Computed values

Task: estimate the PBEsol + defect scattering theory result for off-center Cl on W's site in W5Si3 (I4/mcm) (the 16k W site) (remark: not checked against measurements; spin-orbit coupling would change it).
Answer: isotropic average of the dilute-limit defect resistivity per at.% 52.6 μΩ cm per at.%

Task: estimate the r2SCAN meta-GGA result for germanium-doped monoclinic Hf0.5Zr0.5O2, S.G. P21/c, 6.25% cation-site doping, 3.12% of O sites vacant and uncompensated (no applied stress, one SQS realization with cell contents Hf15Zr15Ge2O62) (remark: not checked against measurements).
Answer: shortest pseudocubic lattice parameter 5.135 Å, intermediate pseudo-cubic cell parameter 5.190 Å and longest pseudocubic lattice constant 5.329 Å

Task: estimate the HSE06 (partly with r2SCAN force constants) + T-matrix and Boltzmann transport result for Sn on In's site in zinc-blende InP (F-43m) (charge +1, no free-carrier scattering, 1e20 defects/cm³) (remark: the same calculation in r2SCAN missed its lab check on dopants that give free carriers).
Answer: lattice thermal conductivity at 300 K with defect scattering from the mass difference only 71.4 W m-1 K-1

Task: estimate the RPBE//r2SCAN+rVV10 result for benzaldehyde adsorbed on bare Ru(0001) (1.01 nm² cell) (remark: not checked against measurements).
Answer: molecular ΔE_ads (negative for binding) -1.01 eV

Q: What does HISS give for oxygen vacancy (V_O) close to the interface between amorphous SiO2 and amorphous InGaZnO4 (model 2) (site with 1 In and 1 Si neighbors in amorphous SiO2, 1.8 Å away from interface 2) (remark: one site in one model; shallow levels aren't counted)?
A: The most stable defect charge state with the Fermi energy at the amorphous InGaZnO4 valence-band edge is 2 e and the equilibrium charge state at E_F = E_C in a-InGaZnO4 is 0.00 e.

Task: estimate the transition-state theory on rev-vdW-DF2//r2SCAN+rVV10 result for the ligand transfer O* + NbCl5 → O-NbCl4* + Cl*, which hands Cl to a top In atom (originally bonded to 5 O) on (111)-oriented bixbyite In2O3 with a clean surface (1.78 nm² surface cell) (remark: not checked against measurements; a higher saddle may lie on the way).
Answer: log10 of the rate constant (s⁻¹) from the adsorbed state at 150 °C -1.0, log10 of the rate constant (s⁻¹) from the adsorbed state at 250 °C 1.4 and log10 of the rate constant (s⁻¹) from the adsorbed state at 350 °C 3.1

Task: estimate the ωB97M-V//r2SCAN+rVV10 result for the reaction Al* + 3 F* + 3 CH4(g) → Al vacancy + Al(CH3)3(g) + 3 HF(g) at a top Al atom (originally bonded to 3 O and 3 F) on α-Al2O3(0001) slab with a fluorinated surface holding 15.3 F per nm² (1.37 nm² surface cell) (remark: r2SCAN+rVV10 missed its lab check on which materials etch).
Answer: net reaction energy per atom removed 10.45 eV

Task: estimate the LAK ΔSCF on r2SCAN geometries result for an O atom (neighbours Zn at 1.95 Å (which has 5 O), In at 2.04 Å (5 O), In at 2.12 Å (6 O); 2.78 Å from the defect) at an O vacancy (charge 0; the missing O was bonded to 4 In; nearest metals In at 2.2 Å, In at 2.2 Å, In at 2.4 Å, In at 2.4 Å and In at 3.1 Å) in amorphous In-Ga-Zn-O (In:Ga:Zn = 4:2:3) (remark: not checked against measurements; a learned potential made the glass).
Answer: ΔE_B(O 1s) with respect to the pristine-film O average -0.90 eV

Task: estimate the ωB97M-V//ωB97X-D3(BJ) result for gaseous RhCp(OH2)⁻ (in loosely held pieces, anion of: aqua(cyclopentadienyl)rhodium).
Answer: ground-state spin multiplicity (2S + 1) 4

Task: estimate the PBEsol + Landauer transport result for the fcc Rh(111) / Si-terminated fluorite CoSi2(111) junction (listed from the bottom up, matched at 13:7 surface cells, strained by up to 1.3%, each crystal's close-packed rows turned from the last one's by 5°) (remark: the same calculation in r2SCAN missed its lab check on sharp joins of pure metals; an idealized interface).
Answer: RA product 1.78 fΩ m², 1 − T̄ for electrons incident from the lower Rh (T̄ = mean transmission probability) 82.3 %, ⟨R⟩ from the top CoSi2 side 54.2 % and specific Landauer conductance (per unit area) 0.3833 ×10¹⁵ S/m²

Q: What does r2SCAN ΔSCF give for the B-P pair (B_Ge–P_Ge) in germanium-I (at the measured lattice, charge 0, atom: P with 1 B at 2.06 Å and 3 Ge at 2.45 Å, part of the defect) (remark: such values missed their lab check, which had only other elements; one k-point can split like atoms by about 0.3 eV)?
A: The P 2p binding energy minus that of phosphorus substituting for germanium in charge state +1 is -0.15 eV, the P 2p BE shift due to initial-state effects, relative to the P-on-Ge defect at q = +1 is -0.18 eV and the core-hole screening contribution to the P 2p binding-energy shift with respect to substitutional P_Ge with charge +1 is 0.03 eV.

Task: estimate the rev-vdW-DF2 result for an ordered monolayer of the thiol C11H25NS (R-SH → RS* + H*, R = 11-aminoundecyl, H* on a surface anion) on bare Cu2O(111) (4.84 molecules per nm², 3 per cell) (remark: not checked against measurements; a non-stoichiometric surface may be more stable; the molecules pull a cation off the surface, and may etch it).
Answer: monolayer formation energy per molecule from the uncoated substrate and the vapor (negative values favorable) -2.64 eV and reaction energy per unit area relative to the uncoated surface and gas-phase molecules (negative = favorable) -12.8 eV/nm²

Q: What does r2SCAN+rVV10 give for the etch step (*Si)SiH3 + HF(g) + H2O(g) → *SiH + H2O(g) + SiH3F(g) (HF breaking the last Si-Si back bond, with H2O as the proton's relay) on (111)-oriented silicon in which every top surface atom carries one H atom (1.15 nm² surface cell)?
A: The newly formed Si–H bond distance in the product state is 1.50 Å.

Q: What does HSE06+rVV10 on r2SCAN+rVV10 geometries give for Nb on free-standing graphene with an O_4 divacancy (O substituting rim carbons) (remark: not checked against measurements; leaving the opening costs more; a lower state that displaces an atom of the sheet isn't counted)?
A: The E_b for penetration through the sheet, from the most stable site is 1.28 eV.

Q: What does HSE06 (partly with r2SCAN force constants) + T-matrix give for the As vacancy in zinc-blende indium arsenide (net charge +3 e) (remark: not checked against measurements; the defect's scattering is probably a little low; a weak resonance can come from the cell's size; a lower structure may have been missed; this charge state may not be the stable one)?
A: The ν_res for phonon scattering is 2.5 THz.

Task: estimate the optB88-vdW//rev-vdW-DF2 result for SiH2OC(CH3)(CHC(CH3)(O)) adsorbed on Sc/Si-terminated ScSi(010) (axes c < a < b) (remark: the same calculation in rev-vdW-DF2 missed its lab check; the program warned about an electronic state).
Answer: formation energy ΔE_f with respect to gaseous CH4, H2O, SiH4 and H2 1.56 eV